Computed values

Compound & Space group & System & Theory & Remark & Result \\
\hline
In8Se7S & P3m1 & neutral S-on-Se antisite (site 7 of 7), 48-atom cell & rVV10 & - & theoretical gap between the highest occupied and lowest unoccupied levels 0.031 eV \\
In7P6As & P1 & Sn substituting for P (site 1 of 3), 1 in 18 & LDA & - & theoretical gap between the highest occupied and lowest unoccupied levels 0.000 eV \\
trigonal CdHg2Te3 & P3m1 & Ga on the Hg site (Ga_Hg) (site 3 of 4), 1 out of 12 & HSE06 & - & theoretical gap between the highest occupied and lowest unoccupied levels 0.000 eV \\
monoclinic In7P5Sb2 & Cm & Fe on the In site (Fe_In) (site 6 of 7), 1 out of 21 & r2SCAN & doubtful: the moment doesn't fit the electron count, so bands are partly filled on this k-mesh & theoretical gap between the highest occupied and lowest unoccupied levels 0.000 eV \\
In2Ga3BAs6 & Pmm2 & neutral As vacancy (site 2 of 6), 24-atom cell & r2SCAN & - & theoretical gap between the highest occupied and lowest unoccupied levels 0.000 eV \\
CaV2O6 & C2/m & Re substituting for V, 16.7% Re & DD-RSH-CAM & - & theoretical gap between the highest occupied and lowest unoccupied levels 3.698 eV; highest spin magnetic moment among all atomic sites 1.018 Bohr magnetons \\
tetragonal Rb2NaLiTe2 & P-4m2 & Sb on the Te site (Sb_Te), 1 out of 8 & GW (G0W0@r2SCAN) & - & theoretical gap between the highest occupied and lowest unoccupied levels 1.414 eV \\
Mg3VO4 & Pm-3m & neutral V vacancy, 32-atom cell & HSE06 & - & theoretical gap between the highest occupied and lowest unoccupied levels 1.546 eV; total spin magnetic moment of the cell 1 Bohr magnetons; highest spin magnetic moment among all atomic sites 2.615 Bohr magnetons \\
Cd2Hg2ZnS5 & I-4m2 & As substituting for S (next to 2 Hg and 2 Zn), 4% As & LDA & - & theoretical gap between the highest occupied and lowest unoccupied levels 0.000 eV \\
TiS3 & P21/m & I substituting for S (site 1 of 3), 8.33% I & HSE06+D3(BJ) & - & theoretical gap between the highest occupied and lowest unoccupied levels 0.000 eV \\
delafossite silver indium oxide & R-3m & Nb on the Ag site (Nb_Ag), 1 out of 7 & rVV10 & doubtful: the moment doesn't fit the electron count, so bands are partly filled on this k-mesh & theoretical gap between the highest occupied and lowest unoccupied levels 0.000 eV \\
tetragonal In6GaN7 & I-4m2 & As on the N site (As_N) (site 1 of 4), 14.3% As doping & r2SCAN & - & theoretical gap between the highest occupied and lowest unoccupied levels 0.000 eV \\
rhombohedral Pb3Sn2Se2Te3 & R3m & Cl on the Se site (Cl_Se) (next to 6 Pb), 16.7% Cl doping & HSE06 & - & theoretical gap between the highest occupied and lowest unoccupied levels 0.000 eV \\
monoclinic SrGa4O7 & C2/c & P on the O site (P_O) (site 1 of 4), 1 out of 14 & HSE06 & doubtful: a missing or small moment may come from starting with too little spin, or none & theoretical gap between the highest occupied and lowest unoccupied levels 0.000 eV \\
rhombohedral Al7As3Sb4 & R3m & neutral Sb monovacancy (V_Sb) (site 3 of 4), periodic cell with 42 atoms & r2SCAN & - & theoretical gap between the highest occupied and lowest unoccupied levels 0.000 eV \\
kesterite-type Cu2ZnGeTe4 & - & In on the Ge site (In_Ge), 1 out of 5 & PBEsol & - & theoretical gap between the highest occupied and lowest unoccupied levels 0.000 eV \\
tetragonal In2GaAlSb4 & P-4m2 & Tl on the In site (Tl_In) (site 2 of 3), 1 out of 8 & TM & - & theoretical gap between the highest occupied and lowest unoccupied levels 0.198 eV \\
trigonal Ba3Mg2Cu2Sb4 & P-3m1 & P on the Sb site (P_Sb) (4-fold site), 1 out of 16 & PBEsol & - & theoretical gap between the highest occupied and lowest unoccupied levels 0.098 eV \\
monoclinic SnGe5Si8 & Cm & neutral Ge monovacancy (V_Ge) (next to 1 Ge, 1 Si and 2 Sn), periodic cell with 42 atoms & PBEsol & - & theoretical gap between the highest occupied and lowest unoccupied levels 0.000 eV \\
orthorhombic AgCuIn2Sn2S8 & Imm2 & neutral interstitial Sn (Sn_i), periodic cell with 28 atoms & r2SCAN & - & theoretical gap between the highest occupied and lowest unoccupied levels 0.000 eV \\
wolframite-type nickel molybdate & P2/c & - & LDA & not the ground state & theoretical gap between the highest occupied and lowest unoccupied levels 0.073 eV \\
tetragonal zinc oxide (ZnO) & I4cm & Ni on the Zn site (Ni_Zn), 1 out of 16 & OFR2 & - & theoretical gap between the highest occupied and lowest unoccupied levels 0.200 eV \\
trigonal Ga5AlAs3Sb3 & P3m1 & neutral As-on-Ga antisite defect (As_Ga) (site 3 of 5), periodic cell with 48 atoms & vdW-DF3-opt2 & - & theoretical gap between the highest occupied and lowest unoccupied levels 0.000 eV \\
rhombohedral GaAl6N3P4 & R3m & - & SCAN & - & theoretical gap between the highest occupied and lowest unoccupied levels 0.000 eV \\
monoclinic Hg3Zn5S4Te4 & Pm & neutral interstitial Hg (Hg_i), periodic cell with 32 atoms & HSE06 & - & theoretical gap between the highest occupied and lowest unoccupied levels 0.000 eV \\
trigonal Hf3Ti3TeS5Se6 & P3 & dopants far apart & mBEEF & - & theoretical gap between the highest occupied and lowest unoccupied levels 0.120 eV \\
In7AlAs3Sb5 & P3m1 & Sn substituting for Al, 1 in 4 & HSE06 & - & theoretical gap between the highest occupied and lowest unoccupied levels 0.000 eV \\
Cu2As2ClF9 & P1 & middle pair & r2SCANh & not the ground state & theoretical gap between the highest occupied and lowest unoccupied levels 2.678 eV; total spin magnetic moment of the cell 4 Bohr magnetons; highest spin magnetic moment among all atomic sites 0.818 Bohr magnetons \\
orthorhombic ordered InP0.75Sb0.25 & Pmm2 & neutral P monovacancy (V_P) (site 2 of 2), periodic cell with 32 atoms & HSE06 & - & theoretical gap between the highest occupied and lowest unoccupied levels 0.000 eV \\
stannite copper zinc germanium selenide & - & - & HSE06 & - & theoretical gap between the highest occupied and lowest unoccupied levels 0.847 eV \\
triclinic Hg10SSeTe8 & P1 & - & HSEsol & - & theoretical gap between the highest occupied and lowest unoccupied levels 0.047 eV \\
beta-H3Fe2O3Cl & - & - & HSE06 & - & theoretical gap between the highest occupied and lowest unoccupied levels 3.053 eV; highest spin magnetic moment among all atomic sites 3.695 Bohr magnetons \\